rev-vdW-DF2//r2SCAN+rVV10 run on 4H-SiC(0001), with one H on each top Si atom, etch step (*C)SiF3 + HF(g) → *CH + SiF4(g) (HF breaking the last Si-C back bond; once the site has reacted with 2 HF), 0.98 nm² cell (remark: not checked against measurements; on the hexagonally stacked one of this polytype's two terraces) finished: binding energy of the reactant to the surface (negative if bound) = -0.20 eV
r2SCAN+rVV10 run on α-cristobalite SiO2(101) with 4.9 single silanols per nm², loss peak (mostly the bend of OH bonded to Hf and Si) in the infrared difference spectrum (after less before, reacting groups only, field normal to the surface, 20 cm-1 line width) of the step O-HfBr3* + H2S → O-HfBr2(SH)* + HBr (earlier: HfBr4 binds at O-H and loses Br as HBr), 1.6 nm² cell (remark: such values missed their lab check in r2SCAN+rVV10; the product may have lower forms) finished: harmonic frequency = 1145 1/cm